Calculated properties

MnAuZn2 in Fm-3m, cubic
functional: r2SCAN
maximum local moment m_max: 4.02 Bohr magnetons
spontaneous magnetization: 0.80 T
absolute spin polarisation at the Fermi level: 16 %
lowest energy among non-FM spin configurations, referenced to FM: 43 meV per magnetic atom

YPd2Bi in Fm-3m
functional: r2SCAN
formation energy from the elements: -0.76 eV per atom

KAg2SI in Fmm2, orthorhombic
functional: r2SCAN+rVV10
formation energy from the elements: -0.63 eV per atom

CrTiO3 in R-3
functional: r2SCAN+rVV10
formation energy from the elements: -2.84 eV per atom

cubic perovskite RbCdF3
functional: PBE0
formation energy from the elements: -2.57 eV per atom

Ni3Se2S in Cmcm, orthorhombic
functional: r2SCAN
magnetic moment: 0.00 μB per atom

In3NbTe4 in I-43m
functional: HSE06
calculated Eg^dir: 1.50 eV
theoretical density: 5.57 g/cc
energy relative to competing phases: 219 meV/atom

VOF3 in I-4, tetragonal
functional: r2SCAN+rVV10
theoretical density: 3.31 g/cc
cohesive energy (E_coh): 4.97 eV per atom
measured: VOF3 (phase not stated): density = 2.459 g/cm³ (293 K, pycnometry)

CsGd2F7 in Cmmm, orthorhombic
functional: r2SCAN
remark: the magnetic order is undecided
magnetic moment: 1.40 μB per atom

antiperovskite Ni3InC
functional: r2SCAN
theoretical density: 8.90 g/cc
cohesive energy (E_coh): 4.84 eV per atom
DOS(EF): 0.42 per eV per atom

K2TaBr6 in P2_1/c, monoclinic
functional: a test of r2SCAN+rVV10's magnetic order (no splitting calculated)
average altermagnetic spin splitting (HSE06): 0.000 eV

Ca2Ni3O8 in C2/m, monoclinic
functional: r2SCAN+U
magnetic moment: 0.00 μB per atom